First-principles data

ordered Ge0.5Si2.5N4 (Pm, No. 6), biaxial ε_∥ = -1.5%, (001) plane by GFN1-xTB (tight binding) → m_h* (harmonic average over directions) 1.900 mₑ, strain energy 5.250 meV/atom, mean in-plane normal stress in the tension-positive convention -4.930 GPa
GeSiCSn (Cm, No. 8), uniaxially strained by +0.5% along [001] by PET-MAD-S 1.6 (machine-learned potential) → V/N 18.3 Å3/atom
Y2InN3 (P-3m1), on the lattice of Sc2InN3 by DFT-LDA → mean nearest-neighbour (NN) spacing 2.242 Å, average nearest-neighbor distance at the 6-coordinate Y site 2.266 Å
NaSbO3 (R3c, No. 161) by DFT (PBE) → enthalpy of formation -1.55 eV/atom
SnSi3C2Ge2 (Pm, No. 6) by LAK → computed smallest valence-to-conduction band gap at the same k-point 0.345 eV
pyrophanite (MnTiO3) (R-3, No. 148), at the lattice parameters of ZnTiO3 by r2SCAN meta-GGA → conduction-band effective mass 2.04 mₑ
FeNiB2 (I-4m2, No. 119) by DFT (PBEsol) → magnetization M 0.22 Bohr magnetons per atom
Co2Ni2As3P (Pmm2, No. 25), at p = 10 GPa by DFT (PBEsol) → density of states N(E) averaged over approximately E_F ± 0.2 eV 0.570 states/eV per atom
CsAu (Pm-3m, No. 221), [111] axis strained by -2.25%, remaining dimensions unchanged by DFT (PBEsol) → m_h* (harmonic average over directions) 0.096 mₑ
Rb2LaLuS4 (C2/m, No. 12) by MACE-MPA-0 (machine-learned potential) (remark: without LO-TO splitting) → highest Γ-point phonon frequency 254 cm^-1
AgCuSn2 (P-3m1, No. 164) by DFT (PBEsol) → density of states N(E) averaged over approximately E_F ± 0.2 eV 0.346 states/eV per atom, average band velocity magnitude at E_F 10.59 10⁵ m/s
HfMoCN (P3m1, No. 156) by PET-OMat-S (machine-learned potential) → V/N 11.2 Å3/atom
Y2InPb5 (I4/mmm, No. 139) by r2SCAN+SOC → V/N 27.9 Å3/atom
ZrSnSe4, 2D sheet, uniaxial strain ε_xx = +1%, x ∥ shortest lattice vector by DFT (PBEsol) → lattice parameter along the a axis 3.749 Å, length of lattice vector b 6.639 Å, mean nearest-neighbour (NN) spacing 2.686 Å, vertical distance between the top and bottom atoms 3.185 Å, shortest Zr nearest-neighbour distance 2.677 Å, maximum first-shell Zr–neighbour separation r_max 2.709 Å
MgSn3O4 (Cm, No. 8), uniaxially strained by +2.4% along [001] by PBE0@PBE → computed E_gap 2.58 eV
GeSi3C3Sn (Cm, No. 8) by DFT (PBE) → V/N 14.1 Å3/atom
Sn5MgO6 (P4mm), -0.8% biaxial strain in the (001) plane by DFT-LDA → strain energy 1.211 meV/atom, mean in-plane normal stress in the tension-positive convention -1.457 GPa
Cr3PO7 (R3m, No. 160) by MACE-MPA-0 (machine-learned potential) → polycrystalline shear modulus in the Voigt-Reuss-Hill approximation 31.02 GPa, modulus of elasticity (Hill average) 86.70 GPa, elastic stiffness c11 155.7 GPa, elastic stiffness c12 124.0 GPa, elastic stiffness c13 124.2 GPa, elastic stiffness c33 240.9 GPa
ordered Ba0.5Sr0.5Bi3 (P4/mmm, No. 123) by DFT (PBE) (remark: doubtful: it includes the strain energy of another functional's geometry) → enthalpy of formation -0.44 eV/atom
Ge2Si2C (R3m, No. 160), -3% (0001) biaxial strain, out-of-plane dimension fixed by DFT (PBEsol) → density of states N(E) averaged over approximately E_F ± 0.2 eV 0.206 states/eV per atom, mean in-plane normal stress in the tension-positive convention -6.577 GPa
TiF2Br2 (Cmmm, No. 65), biaxial ε_∥ = +2%, (010) plane by PBE+D3(BJ) → strain energy 7.438 meV/atom, mean in-plane normal stress in the tension-positive convention 2.684 GPa
ordered W0.5Mo0.5S2 (Cm, No. 8) by DFT (PBE) (remark: doubtful) → conduction-band effective mass 0.64 mₑ
zinc-blende BeO, biaxial ε_∥ = -1.6%, (111) plane by WC → computed E_gap 6.74 eV [experimental value: unstrained BeO (P63mc): band gap 10.6 eV]
ordered W0.25Mo0.75N (P-6m2, No. 187) by r2SCAN meta-GGA → V/N 10.0 Å3/atom